First-principles data

Compound; Case; Method; Remark; Ca 2p XPS chemical shift vs. Ca on the Al site (q = -1) [eV]; Initial-state Ca 2p binding-energy shift with respect to the Ca_Al defect with charge -1 [eV]; Final-state component of the Ca 2p CLS (vs. Ca_Al with q = -1) [eV]
α-aluminum oxide; substitutional calcium on the aluminum site neighboring substitutional fluorine on the oxygen site (Ca_Al–F_O), charge -2, atom: Ca with 5 O at 2.11 to 2.42 Å and 1 F at 2.18 Å, part of the defect; r2SCAN ΔSCF; such values missed their lab check, which had only other elements; -0.70; -0.10; -0.60